Calculated properties

Calculations on the band of the rock of SiH3 bonded to Si (mixed with the antisymmetric Si-C stretch of C bonded to four Si; rock of SiH2 bonded to C and Si; the higher in wavenumber of 2 such; one mode per cell) at the reacting site after the step Si2H6(g) → Si2H5* + H* (at the two atoms of one dimer (bare Si and bare C)) on clean Si(001)-2×1 (2.4 nm² cell) with GGA-PBEsol (remark: the product may have lower forms; less sure, as it couples to atoms that were held) yield a ν̃_harm of 508 cm-1.
With r2SCAN+rVV10, we obtain for the band of the Si-O stretch of O bonded to Hf and Si (mixed with the antisymmetric Hf-O stretch of O bonded to Hf and Si; Si-O stretch of OH bonded to Si; the lower in wavenumber of 2 such; one mode per cell) at the reacting site after the step O-H* + O-HfCl3* → (O)2HfCl2* + HCl (earlier: HfCl4 binds at O-H and loses Cl as HCl) on amorphous SiO2 with 4.1 OH per nm² (1.5 nm² cell) (remark: such values missed their lab check in r2SCAN+rVV10; one small patch, and a learned potential made the glass; the product may have lower forms) a ν̃_harm of 987 cm-1.